DFT results

a slab model of the antipolar orthorhombic Pbca ZrO2 (201) surface (free-standing, 8 cation layers) (top and bottom surfaces each with 6 H2O added per 75 Å², Miller indices of the 10.1 × 5.3 × 5.1 Å cell) was studied in r2SCAN on r2SCAN+rVV10 geometries (remark: not checked against measurements), where its E − E_ref (ref.: bulk monoclinic P21/c with isolated H2O at 0 K) equals 0.4 meV per cation and its parent-crystal ΔE vs. bulk monoclinic (P21/c) equals 39.8 meV per cation.
Within ωB97M-V/SMD//B3LYP-D4, the second intermediate in the aqueous oxidation of the In-P bond of In(OH)2(H2O)-PH2 (a cluster model of InP) by H2O2 (no further explicit waters, etchant at 1 mol/L, multistep oxidation; at this point: with the bond whole and a new group other than water on the metal) is found to have a Wiberg bond index of the In–P bond to the leaving group of 0.46, an IAO charge on the central In atom of 1.48 e and an IAO charge on the leaving P of 0.20 e.
intergranular diffusion of C along the Σ5 (310)[001] symmetrical tilt boundary in fcc Cu was studied in r2SCAN (remark: this method missed its lab check), where its total activation energy for diffusion along [001] equals 0.76 eV, its total activation energy for diffusion along [1-30] equals 1.15 eV, its minimum activation energy over directions, referenced to bulk diffusion equals -0.40 eV and its difference between grain-boundary and bulk activation energies plus segregation energy (lowest-barrier direction) equals -1.36 eV.
the decomposition of Al(C2H5)2(Cp)* into Al(C2H5)2* and (Cp)* on Al/Co-terminated CoAl(110) was studied in r2SCAN+rVV10//rev-vdW-DF2 (remark: the same calculation in rev-vdW-DF2 missed its lab check; an adsorbate's ring lies on the surface, and has nearly left its metal; the program warned about an electronic state; no saddle was found on the path; the slab's lower magnetic state isn't used), where its peak energy of the proposed reaction pathway with respect to the adsorbed reactant equals 0.73 eV.
The reaction Se-Se + HCl → Se-Cl + H-Se of one molecule with one Se-Se bond in As2Se3 glass (at one 2.35 Å bond picked for a low transition state and for a low product, with the attacked Se bonded to 1 Se and 1 As, and the leaving Se to 1 Se and 1 As at an angle of 92° to the bond, with the molecule beside it, before it reacts) was studied in r2SCAN+rVV10 (remark: a learned potential made the glass), where its distance between the attacked and leaving Se atoms equals 2.37 angstrom, its separation between the Se under attack and the incoming molecule's Cl equals 3.86 angstrom, its internuclear distance r from the transferred H to the Cl of the attacking molecule equals 1.33 angstrom and its Se···H distance (leaving atom to transferred atom) equals 2.12 angstrom.
An O atom (bonded to 4 In; 3.91 Å from the defect) at interstitial H (charge -1; as a hydroxyl; nearest metals In at 2.5 Å, In at 2.5 Å, Zn at 2.5 Å, In at 2.8 Å and In at 3.0 Å) in amorphous In-Ga-Zn-O (In:Ga:Zn = 4:1:1) was studied in LAK on r2SCAN geometries (remark: such values missed their lab check; a learned potential made the glass; metals trap two of the electrons, and in HSE06 such forms are almost never as stable as charge +1; includes a lasting rearrangement of the glass), where its ¹⁷O quadrupole coupling constant (C_Q) equals 1.90 MHz.
Within HSE06-D3(BJ)//r2SCAN+rVV10 with a ωB97M-V cluster correction, the reaction O-H* + Pd(acac)2 → O-Pd(acac)* + Hacac (first ligand exchange) on α-cristobalite SiO2(101) at a hydroxyl coverage of 4.9 nm⁻² (one OH per silanol Si) (computational cell spanning 1.63 nm^2) (remark: not checked against measurements) is found to have an E(pre-reaction complex) − E(surface) − E(gas-phase reactant) of -1.62 eV, a reaction energy from separated reactants to separated products of 0.96 eV, a pre-desorption reaction energy E_rxn (vs. separated reactants) of -0.90 eV and an E_des of the gas-phase product of 1.86 eV.
The reaction O-SiHCl2* + H2O → O-SiHCl(OH)* + HCl (co-reactant's ligand exchange; following O-H* + SiHCl3 → O-SiHCl2* + HCl; the grafted Si is bonded to one O of the surface) on hydroxylated α-Al2O3(0001) slab carrying 15.3 bridging OH groups per square nanometre (computational cell spanning 1.37 nm^2) was studied in r2SCAN+rVV10, where its equilibrium length of the product's newly created Si-O bond equals 1.64 angstrom.